When mobile electrons in Li$_2$PdF$_6$ (P4$_2$/mnm) is calculated with r2SCAN + spin-orbit coupling, the highest power factor over relaxation time (300 K) is 43 ×10¹⁰ W/(m K² s), the highest power factor over relaxation time (600 K) is 46 ×10¹⁰ W/(m K² s) and the highest power factor over relaxation time (900 K) is 41 ×10¹⁰ W/(m K² s).

We ran r2SCAN+rVV10 on AlTeS$_3$ (P2$_1$/c) (at 300 kelvin) and found that its median speed (heat carriers along the worst direction) is 1.1 km/s and its median lifetime (heat carriers along the worst direction) is 7.6 ps.

When Te$_4$O$_9$ (R$\bar{3}$) is calculated with r2SCAN+rVV10, the rms displacement along one axis at 0 K (Te) is 0.033 Å and the rms displacement along one axis at 0 K (O) is 0.059 Å.

We ran r2SCAN on monoclinic yttrium oxytungstate and found that its mean longitudinal polar phonon is 72 meV.